First-principles data

- Pd diffusion along the Σ11 (113)[1-10] symmetric tilt grain boundary in fcc Rh: PBEsol (remark: the same calculation in r2SCAN missed its lab check) energy of substitutional Pd relative to the lowest-energy Pd configuration there 0.00 eV, energy of the Pd–vacancy pair on the Rh lattice sites above the Pd ground-state configuration there 1.63 eV
- the reaction Al(CH3CH(CH2)CH3)3* → Al(CH3CH(CH2)CH3)2* + CH3CH(CH2)CH3* on Al/Ni-terminated NiAl(110) precovered with 1.2 acac per nm², 1.64 nm² cell, acac: acetylacetonate: r2SCAN+rVV10//rev-vdW-DF2 (remark: the same calculation in rev-vdW-DF2 missed its lab check on clean surfaces' barriers; the saddle has no imaginary mode on a rigid slab; the clean surface's value is doubtful) difference in gas-referenced transition-state energy between the covered and clean surfaces (covered − clean) 0.07 eV
- alpha-Al2O3 in R-3c, No. 167, Cu at an interstitial site (Cu(i)), net spin 1 μB at charge +2 and 0 μB at charge +1: HISS (remark: from an extrapolated curve; such barriers missed their lab check, and real ones can be far lower) ΔE_b for hole capture, q = +1 (classical, from potential energy curves along the configuration coordinate) 0.63 eV
- NbP in I41md, free-standing 0.67 nm thick (100) film, 4 atomic layers, with 2.6 Cl atoms/nm² adsorbed in an ordered layer on the top face: r²SCAN (remark: this method missed its lab check on elements' work functions) average work function of the top and bottom surfaces 4.65 eV
- a-HfO2 with 6.7 surface OH sites per nm², band of the Hf-O stretch of OH bonded to two Hf (one mode per cell) at the reacting site after the step O-H* + HfCl4 → O-HfCl3* + HCl, 1.2 nm² cell: PBEsol (remark: not checked against measurements; one small patch, and a learned potential made the glass; the product may have lower forms; less sure, as it couples to atoms that were held) IR intensity per cell with the field normal to the surface 4.7 km/mol
- zinc-blende ZnS in F-43m, N on S's site: HSE06 (remark: not converged with the cell's size; a lower state may be missing; not checked against measurements) ZPL (e⁻ capture at q = 0) 3.10 eV, E_rel (e⁻ capture at q = 0) 0.50 eV, average phonon energy for electron capture in charge state 0 35 meV, lower bound to the Huang-Rhys S factor for electron capture at a centre in charge state 0 14.2, classical ΔE_b for nonradiative electron capture at charge 0 3.41 eV, photoluminescence peak energy for radiative recombination of a conduction-band electron with the defect in charge state 0 2.60 eV
- Cd-substituted perovskite BaTiO3 (1 Cd on Ba sites per 8 formula units), stress-free, space group Cm, pseudocubic axes a ≤ b ≤ c: r2SCAN+rVV10 (remark: not checked against measurements; functionals give different space groups; includes local shifts around the defects) mean polar displacement Δ_Ti along a 0.042 Å, mean Ti polar displacement along the b axis 0.042 Å, c component of the average Ti polar displacement 0.185 Å
- clean GaAs (110) facet, reaction GaCl3(g) → GaCl2* + Cl* (dissociative adsorption; GaCl2 goes to the Ga atom and Cl to the As atom) at two top atoms that face each other across a trough (bare Ga and bare As), 1.35 nm² cell: r2SCAN+rVV10 new Ga-Ga bond length in the product 2.54 Å, product-state bond length of the newly formed Cl–As bond 2.19 Å
- reaction Cu(hfac)(vtms)(g) + 8/3 NH3(g) → Cu(s) + vtms(g) + 3/2 C2H2(g) + 2 CO(g) + 4/3 N2(g) + 6 HF(g), hfac: hexafluoroacetylacetonate, vtms: vinyltrimethylsilane, SiC5H12: ωB97M(2) with measured sublimation enthalpies (remark: the same calculation in ωB97M-V missed its lab check) enthalpy change of the reaction at 298 K 2.84 eV
- α-cristobalite SiO2(101) with 4.9 single silanols per nm², reaction O-SiH(NMe2)2* + H2O → O-Si(NMe2)2(OH)* + H2 (co-reactant's ligand exchange; following O-H* + SiH(NMe2)3 → O-SiH(NMe2)2* + HNMe2; the grafted Si is bonded to one O of the surface), 1.63 nm² cell: RPBE//r2SCAN+rVV10 (remark: not checked against measurements) binding energy of the reactant to the surface (negative if bound) -0.37 eV, energy of reaction ΔE_r (reactants and products both separated) -0.92 eV, ΔE_rxn (separated reactants → separated products, best site found) -0.93 eV, reaction energy from isolated reactants to adsorbed products (before desorption) -0.12 eV
- extra Au atom in organosilicate glass (SiCOH) with one methyl group to each Si, charge -1, Fermi level at mid-gap, mean over cells' lowest sites: r²SCAN (remark: not checked against measurements; the glass is a bond-switching model) solution energy referenced to bulk Au 3.00 eV, solution energy relative to a free gold atom -0.43 eV
- polar Pca2_1 HfO2(001) slab between the (110) faces of two tungsten electrodes shorted together, 8 cation planes thick, bcc W strained to fit the film, abrupt single-domain model, polarization counted from cubic fluorite, with 1/2 N added for each outermost cation at its top interface, polarized toward the top interface: LDA on r2SCAN+rVV10 geometries (remark: not checked against measurements; includes any change in the interface's reconstruction) energy of the N-enriched interface relative to the stoichiometric one (N2 reservoir at 0 K, no corrections) -2.45 eV per N added